Computed values

Q: What does r²SCAN+rVV10 give for C7H11O15S2Sc3 in #2?
A: The mean net atomic charge of Sc from Bader analysis is 2.19 e, the mean net atomic charge of H from Bader analysis is 0.49 e, the mean net atomic charge of C from Bader analysis is 0.20 e, the mean net atomic charge of O from Bader analysis is -1.34 e and the mean net atomic charge of S from Bader analysis is 3.40 e.